DFT results

Task: estimate the DFT-r2SCAN result for monoclinic NbLaSe4 (space group C2/c) (remark: doubtful: the gap is so narrow that the bands may be inverted).
Answer: conduction-band effective mass 0.42 m0

Task: estimate the DFT (LDA) result for tetragonal MgAs2 (space group I4122).
Answer: conduction-band effective mass 0.12 m0

Q: What does rVV10 give for monoclinic ordered Hf0.5Zr0.5Br4 (space group P2) (remark: doubtful)?
A: The conduction-band effective mass is 4.67 m0.

Task: estimate the DFT-r2SCAN result for monoclinic Sn3Ge3Se3STe2 (space group Cm) (remark: doubtful).
Answer: conduction-band effective mass 0.16 m0

Task: estimate the GFN1-xTB (tight binding) result for tetragonal ordered Ge0.2Si0.8C (space group I-4m2).
Answer: conduction-band effective mass 0.40 m0

Task: estimate the mBEEF result for Rb2H2Te (space group C2/c).
Answer: conduction-band effective mass 1.05 m0

Q: What does r2SCAN+D3(BJ)-ATM give for monoclinic BiLu2SbO8 (space group C2)?
A: The conduction-band effective mass is 0.39 m0.

Q: What does DFT-r2SCAN give for cubic TiPbF6 (space group Fm-3m) (remark: doubtful)?
A: The conduction-band effective mass is 4.97 m0.

Task: estimate the TASK result for tetragonal Al2CS (space group P-4m2).
Answer: conduction-band effective mass 0.27 m0

Task: estimate the DFT-r2SCAN result for tetragonal HgRbCsO2 (space group I4mm).
Answer: conduction-band effective mass 0.82 m0

Task: estimate the vdW-DF2 result for tetragonal MgCsRbBrCl3 (space group I4mm).
Answer: conduction-band effective mass 0.37 m0

Task: estimate the DFT (LDA) result for rhombohedral KSbSe2 (space group R-3m).
Answer: conduction-band effective mass 0.16 m0

Task: estimate the GLLB-SC result for monoclinic PbZnSr2S4 (space group P2/m).
Answer: conduction-band effective mass 0.41 m0

Task: estimate the sX-LDA result for tetragonal KCs2OI (space group P4/mmm).
Answer: conduction-band effective mass 0.40 m0

Q: What does DFT-HSE06 give for tetragonal magnesium indium telluride (space group P-42m)?
A: The conduction-band effective mass is 0.15 m0.

Task: estimate the DFT (LDA) result for orthorhombic AgYSrSe3 (space group Cmcm).
Answer: conduction-band effective mass 0.75 m0